Task: estimate the DFT (PBEsol) result for B2 TiZn (Pm-3m).
Answer: formation energy -0.21 eV/atom

Task: estimate the DFT (r2SCAN) result for Sc3AlInN5 (Cm) (remark: doubtful: it includes the strain energy of another functional's geometry).
Answer: formation energy -1.52 eV/atom

Q: What does PET-OMAD-S (machine-learned potential) give for NaPb3 (Pm-3m)?
A: The formation energy is -0.13 eV/atom.

Task: estimate the DFT (PBE) result for SnSiO4 (Pmn21, orthorhombic).
Answer: formation energy -1.82 eV/atom

Task: estimate the DFT (PBEsol) result for a two-dimensional structure of Ta3NbS8.
Answer: formation energy -1.12 eV/atom

Task: estimate the SevenNet-0+D3(BJ) (machine-learned potential) result for ZrTi3SO7 (Cm, monoclinic).
Answer: formation energy -2.83 eV/atom

Task: estimate the MACE-MPA-0+D3(BJ) (machine-learned potential) result for La2AlGaO6 (R-3).
Answer: formation energy -3.26 eV/atom

Task: estimate the DFT (r2SCAN) result for ZrTiRe4 (P63mc, hexagonal).
Answer: formation energy -0.33 eV/atom

Task: estimate the DFT (r2SCAN) result for CuInSnGeO6 (R3, rhombohedral).
Answer: formation energy -1.55 eV/atom

Task: estimate the SevenNet-0 (machine-learned potential) result for SnSi2CGe2 (P3m1, trigonal).
Answer: formation energy 0.37 eV/atom

Task: estimate the DFT (PBE) result for Lu2MgS4 thiospinel (remark: doubtful: it includes the strain energy of another functional's geometry).
Answer: formation energy -1.90 eV/atom

Task: estimate the PET-OMat-S (machine-learned potential) result for TlInAl2Br8 (P-1, triclinic) (remark: doubtful: it includes the strain energy of another functional's geometry).
Answer: formation energy -1.07 eV/atom